Simulation summary

Ta2Re2S7Te (space group P3m1, no. 156) by vdW-DF3-opt1 -> average DOS within approximately ±0.4 eV of the Fermi level 0.660 states/eV per atom
Mn2Pt10AsP (space group I4/mmm, no. 139), nonmagnetic calculation by DFT-PBEsol -> average DOS within approximately ±0.4 eV of the Fermi level 1.426 states/eV per atom, energy relative to the FM-initialized state 1829 meV per Mn atom
Ti2Pt3S3Se7 (space group P3m1, no. 156), at 1 GPa by HSE06+D3(BJ) -> average DOS within approximately ±0.4 eV of the Fermi level 0.123 states/eV per atom
tetragonal bilayer strontium ruthenate, (001)-plane biaxial strain: -2.4%, cell clamped out of plane by DFT-r2SCAN -> average DOS within approximately ±0.4 eV of the Fermi level 0.248 states/eV per atom, spin polarization near the Fermi level -73.60 %, largest local spin magnetic moment μ_spin 1.399 μB, strain-induced change in total energy 21.30 meV per atom, average in-plane stress (σ_xx + σ_yy)/2 (tensile > 0) -10.62 GPa